DFT-r2SCAN gives the (101) surface of ScPt5Zn4 (space group P4/mmm) (11.4 Å film) a work function of 4.50 eV.
MACE-MPA-0 (machine-learned potential) gives Ti4MnIr (space group P4/mmm) (remark: without LO-TO splitting) a highest zone-center phonon frequency of 304 cm⁻¹.
r2SCAN+rVV10 predicts that a neutral Zn vacancy (site 1 of 2) in rhombohedral ordered Cd0.25Zn0.75O (space group R-3m) (32-atom cell, from the pure elements) has a formation energy of 5.02 eV.
PET-OMat-S (machine-learned potential) predicts that MgCd6SeTe6 (space group R3m) has a shear modulus (Hill average) of 13.39 GPa, a Young's modulus (Hill average) of 35.69 GPa, an elastic constant C11 of 56.61 GPa, an elastic constant C12 of 26.35 GPa, an elastic constant C13 of 22.99 GPa and an elastic constant C33 of 62.07 GPa.
DFT-HSE06 gives the (10-10) surface of ZrCrGe (space group P-62m) (11.7 Å film) (remark: doubtful: it includes the strain energy of another functional's geometry) a surface energy of 2.24 J/m².
DFT-PBEsol gives trigonal Ti4CP2N (space group P-3m1) a calculated band gap of 0.00 eV.
DFT-r2SCAN predicts that a neutral Sb self-interstitial in cubic Ca3SbBr3 (space group Pm-3m) (28-atom cell) has a net spin moment of the cell of 1 μB and a largest spin moment on one atom of 0.277 μB.
optB88-vdW predicts that the (100) face of tetragonal Nb8Au (space group I4/mmm) (9.7 Å film) (remark: doubtful: it includes the strain energy of another functional's geometry) has a surface energy of 2.87 J/m².
DFT (LDA) gives a two-dimensional structure of monoclinic USb2O6 (space group C2/m) (1 layer) a calculated band gap of 2.23 eV.
EV93 gives AlSn4 (space group Ccce) (remark: doubtful) a density of states within about 0.2 eV of the Fermi level of 0.496 states/eV per atom.
DFT-HSE06 gives monoclinic Y6Ag4AlGa (space group C2/m) a formation energy of -0.44 eV per atom.
r2SCAN+rVV10 predicts that cubic Ni2As (space group Fm-3m) has a calculated band gap of 0.00 eV.
DFT-HSE06 predicts that orthorhombic HfZr2N (space group Immm) has a density of states within about 0.4 eV of the Fermi level of 0.390 states/eV per atom.
DFT-PBEsol predicts that the (100) face of orthorhombic Au2ZnAl2 (space group Pmmn) (10.7 Å film) has a density of states within about 0.2 eV of the Fermi level of 0.323 states/eV per atom.
DFT (LDA) predicts that KTlHgSnTe4 (space group I222) has a formation energy of -0.39 eV per atom.
DFT-PBEsol gives Ti2Al3 (space group I4/mmm) a density of states within about 0.2 eV of the Fermi level of 0.839 states/eV per atom, a shear modulus (Hill average) of 25.62 GPa, a Young's modulus (Hill average) of 70.79 GPa, an elastic constant C11 of 183.0 GPa, an elastic constant C12 of 57.64 GPa and an elastic constant C13 of 57.41 GPa.